First-principles data

| Compound | Space group | Case | Theory | Average volume per atom [Å³/atom] |
|---|---|---|---|---|
| monoclinic Cd5ZnSSe5 | Cm | - | r2SCAN meta-GGA | 27.2 |
| trigonal AuCuSn2 | P-3m1 | -1.5% strain applied along the [0001] axis | PET-OMAD-S (machine-learned potential) | 20.2 |